Simulation summary

With DD-RSH-CAM, we obtain for tetragonal CHN (6 GPa) a calculated band gap of 9.5 eV. With r2SCAN+rVV10, we obtain for MgRhZn [Amm2] a density of states N(E) averaged over approximately EF ± 0.2 eV of 0.245 states/eV per atom.